crystal	space group	system	functional	result
Na2Li2HfO4	C2/m	(001) surface, 12.2 Å film	r2SCAN	nearest-neighbor distance averaged over all atoms 2.029 Å; extent of the slab's atomic coordinates along the surface normal 10.67 Å; smallest interatomic separation 1.856 Å
Zn<sub>5</sub>S<sub>2</sub>SeTe<sub>2</sub>(010) slab	Cm	6.0-Å-thick slab	HSE06	nearest-neighbor distance averaged over all atoms 2.376 Å; extent of the slab's atomic coordinates along the surface normal 4.675 Å; smallest interatomic separation 2.266 Å
InAl<sub>2</sub>P<sub>2</sub>Sb(11-20) slab	P3m1	6.1-Å-thick slab	r2SCAN	nearest-neighbor distance averaged over all atoms 2.444 Å; extent of the slab's atomic coordinates along the surface normal 5.285 Å; smallest interatomic separation 2.320 Å
CoCu7	P21/m	(010) surface, 3.7 Å film	PBEsol	nearest-neighbor distance averaged over all atoms 2.394 Å; extent of the slab's atomic coordinates along the surface normal 2.407 Å; smallest interatomic separation 2.117 Å
Ti<sub>4</sub>O<sub>5</sub>(001) slab	I4/m	6.2-Å-thick slab	r2SCAN	nearest-neighbor distance averaged over all atoms 1.998 Å; extent of the slab's atomic coordinates along the surface normal 4.676 Å; smallest interatomic separation 1.942 Å
PdAgZn<sub>2</sub>(110) slab	Fm-3m	4.3-Å-thick slab	r2SCAN	nearest-neighbor distance averaged over all atoms 2.619 Å; extent of the slab's atomic coordinates along the surface normal 2.476 Å; smallest interatomic separation 2.561 Å
YAu3	Pmmn	(001) surface, 5.1 Å film	PBEsol	nearest-neighbor distance averaged over all atoms 2.874 Å; extent of the slab's atomic coordinates along the surface normal 3.174 Å; smallest interatomic separation 2.858 Å
SrCuMnSe3	Cmcm	(110) surface, 11.2 Å film	r2SCAN	nearest-neighbor distance averaged over all atoms 2.524 Å; extent of the slab's atomic coordinates along the surface normal 10.72 Å; smallest interatomic separation 2.295 Å
AsP	C2/m	two-dimensional (2D) nanosheet, 3-layer stack	rVV10	nearest-neighbor distance averaged over all atoms 2.341 Å; thickness between the outermost atoms 10.60 Å; mean spacing of neighbouring layers 4.575 Å
NiFe2Se4	-	(001) film, about 10 Å thick, with S for the outermost Se	PBEsol	nearest-neighbor distance averaged over all atoms 2.234 Å; thickness between the outermost atoms 9.638 Å; distance from a substituted site to the nearest host atom in the film 2.066 Å
CrGaSe3	Cmc21	sheet, 1 layer	r2SCAN+rVV10	nearest-neighbor distance averaged over all atoms 2.415 Å; thickness between the outermost atoms 7.094 Å; lattice parameter a 3.762 Å; lattice constant b 6.157 Å
Pt<sub>3</sub>Ga(101) slab	I4/mcm	6.7-Å-thick slab	r2SCAN	nearest-neighbor distance averaged over all atoms 2.569 Å; extent of the slab's atomic coordinates along the surface normal 4.620 Å